{"formula": "monoclinic Ca3N2", "sg": "C2/m", "xc": "HSE", "calculated bandgap energy [eV]": 2.43, "lab value": "Ca3N2 (α, anti-bixbyite, Ia-3): band gap = 1.55 eV"}
{"formula": "Ni9Si2As", "sg": "P4/mmm", "xc": "r²SCAN", "incompressibility [GPa]": 228}